Cu (Fm-3m), ordered Pb-for-Cu substitution (1 per 16 Cu sites), neutral Cu15Pb cell of symmetry Im-3m
functional: RPBE
mean lattice parameter ⟨a⟩ (host-cell basis): 3.767 angstrom

Ru (P6_3/mmc), ordered Mn-for-Ru substitution (1 per 16 Ru sites), neutral Ru15Mn cell of symmetry P-6m2
functional: r2SCAN
mean lattice parameter ⟨a⟩ (host-cell basis): 2.698 angstrom
c_avg (host-cell basis): 4.273 angstrom
magnetic moment on the Mn atom: 3.08 μB

AlN (P6_3mc), ordered Be-for-Al substitution (1 per 8 Al sites), wurtzite structure, neutral Al7BeN8 cell of symmetry P3m1
functional: RPBE
mean lattice parameter ⟨a⟩ (host-cell basis): 3.129 angstrom
c_avg (host-cell basis): 5.039 angstrom

Mo (Im-3m), ordered La-for-Mo substitution (1 per 16 Mo sites), neutral Mo15La cell of symmetry Pm-3m
functional: r2SCAN
mean lattice parameter ⟨a⟩ (host-cell basis): 3.186 angstrom

W (Im-3m), ordered Ag-for-W substitution (1 per 16 W sites), neutral W15Ag cell of symmetry Pm-3m
functional: r2SCAN
mean lattice parameter ⟨a⟩ (host-cell basis): 3.172 angstrom

InP (F-43m), ordered alloy with Mg on 1 of 8 In sites, neutral In7MgP8 cell of symmetry F-43m
functional: r2SCAN
mean lattice parameter ⟨a⟩ (host-cell basis): 5.891 angstrom